DFT results

Formula; Case; Theory; Remark; Result
elementary step RhCl3* → RhCl2* + Cl* on B-covered Rh(111) with 23.8 preadsorbed B atoms per nm²; 1.01 nm² cell; harmonic transition-state theory on r2SCAN+rVV10//rev-vdW-DF2; "the same calculation in rev-vdW-DF2 missed its lab check on clean surfaces' barriers; the surface itself rearranges; the layer rearranges into a lower form than its reference; an adsorbed state may be short-lived; it may split as it lands; the layer has a lower arrangement that the search missed; the saddle has no imaginary mode on a rigid slab; counts from the reactant's rearranged layer; the saddle is mainly another motion than the bond's breaking; the slab's lower magnetic state isn't used; may be too fast, as any rise to the separated fragments isn't counted"; "log10 of the forward rate constant in s⁻¹ at 200 °C 12.1; log10 of the forward rate constant in s⁻¹ at 300 °C 12.2; log10 of the forward rate constant in s⁻¹ at 400 °C 12.2"
the reaction Ni(CH2CHCH2)2* → Ni(CH2CHCH2)(CH2CHCH)* + H* on Al/Ni-terminated NiAl(110) precovered with 2.1 CH3CH(CH2)CH3 per nm²; 0.94 nm² cell; harmonic transition-state theory on optB88-vdW//rev-vdW-DF2; "the same calculation in rev-vdW-DF2 missed its lab check on clean surfaces' barriers; may be too fast, as any rise to the separated fragments isn't counted"; "log10 of the forward rate constant in s⁻¹ at 200 °C 10.4; log10 of the forward rate constant in s⁻¹ at 300 °C 10.9; log10 of the forward rate constant in s⁻¹ at 400 °C 11.3; decadic logarithm of the reactive sticking coefficient at 300 °C in the absence of blocking by the layer -0.4"